According to r2SCAN+rVV10, tetragonal K2RuCl6 (I4/mmm) has a density of 2.90 g/cm3, an energy above the convex hull of competing phases of -73 meV/atom and a cohesive energy of 3.37 eV atom⁻¹. Measurements on K2RuCl6 (Fm-3m) find a density of 2.782 g/cm³.

At the r2SCAN meta-GGA level, orthorhombic MnInCrS4 (Imma) shows a density of 4.10 g/cm3, an energy above the convex hull of competing phases of 22 meV/atom and a cohesive energy of 3.97 eV atom⁻¹.

According to r2SCAN+rVV10, apatite-type Pb5(AsO4)3Cl has a density of 7.42 g/cm3, an energy above the convex hull of competing phases of -26 meV/atom and a cohesive energy of 4.39 eV atom⁻¹. As measured, Pb5(AsO4)3Cl (P63/m) has a density of 7.24 g/cm³ (mimetite, apatite type).

At the r2SCAN meta-GGA level, C15 YbPt2 shows a density of 16.93 g/cm3, an energy above the convex hull of competing phases of -122 meV/atom, a cohesive energy of 5.59 eV atom⁻¹ and a DOS at the Fermi level of 1.18 per eV per atom.

At the r2SCAN+U level, monoclinic BeGa2O4 (P21/m) (spin polarization neglected) shows a density of 4.49 g/cm3.

According to r2SCAN meta-GGA, triclinic YbMo6S8 (P-1) has a density of 5.57 g/cm3, an energy above the convex hull of competing phases of 30 meV/atom, a cohesive energy of 4.97 eV atom⁻¹ and a DOS at the Fermi level of 0.35 per eV per atom.

According to DFT (PBE), Ba2Ge (Pnma) has a density of 4.88 g/cm3, an energy above the convex hull of competing phases of -44 meV/atom, a cohesive energy of 3.01 eV atom⁻¹ and a DOS at the Fermi level of 0.02 per eV per atom.

At the r2SCAN meta-GGA level, Ba5Sb2O9Cl2 (R-3m) shows a density of 5.07 g/cm3, an energy above the convex hull of competing phases of 41 meV/atom and a cohesive energy of 4.96 eV atom⁻¹.

According to r2SCAN+rVV10, triclinic Na3La3Mo20S46 (P1) has a density of 4.63 g/cm3, an energy above the convex hull of competing phases of 35 meV/atom and a cohesive energy of 5.00 eV atom⁻¹.

According to r2SCAN+rVV10, hexagonal ordered AgTe0.5Se1.5 (P63cm) has a density of 6.76 g/cm3 and a cohesive energy of 2.86 eV atom⁻¹.

According to r2SCAN meta-GGA, MnCo2B (I-4) has a density of 7.78 g/cm3, a cohesive energy of 4.87 eV atom⁻¹ and a DOS at the Fermi level of 0.301 per eV per atom.

At the r2SCAN meta-GGA level, tetragonal Cu2GaAlS4 (P-4m2) shows a density of 3.96 g/cm3, an energy above the convex hull of competing phases of 12 meV/atom and a cohesive energy of 4.08 eV atom⁻¹.